{"formula": "MgGeP2 (110) (I-42d)/CuAlSe2 (110) (I-42d) heterostructure", "xc": "r2SCAN+rVV10 with HSE06 band edges", "remark": "not checked against measurements", "VBM of the film relative to the substrate [eV]": -0.01, "CBM of the film relative to the substrate [eV]": -0.23}
{"formula": "F-43m AlP(110) on I-42d CuAlSe2(110)", "xc": "r2SCAN+rVV10 with HSE06 band edges", "VBM of the film relative to the substrate [eV]": -0.37}
{"formula": "MgO (100) (Fm-3m)/InSe (0001) (R3m) heterostructure", "xc": "r2SCAN+rVV10 with HSE06 band edges", "VBM of the film relative to the substrate [eV]": -0.79, "CBM of the film relative to the substrate [eV]": 4.78}
{"formula": "Lu2Si2O7 (110) (C2/m)/MoO3 (100) (Pnma) heterostructure", "xc": "r2SCAN+rVV10 with HSE06 band edges", "VBM of the film relative to the substrate [eV]": 1.98, "CBM of the film relative to the substrate [eV]": 5.50}